First-principles data

clean TiN(100) surface after addition of 5.6 H/nm², recoil ejection of TiH from the surface, kick along the outward normal to the group TiH as a whole, which has 4 Ti-N and 1 Ti-H bonds to the surface and whose Ti lies 2.19 Å below the highest atom, 0.71 nm² cell at 0 K, one trajectory after a recoil of 8.847 eV by r2SCAN molecular dynamics => restoring force on TiH at 8.8 fs 2.73 eV/Å, restoring force on TiH at 18.97 fs 3.48 eV/Å, restoring force on TiH at 29.24 fs 3.51 eV/Å, restoring force on TiH at 42.74 fs 2.88 eV/Å, restoring force on TiH at 59.24 fs 1.45 eV/Å, restoring force on TiH at 78.74 fs 0.89 eV/Å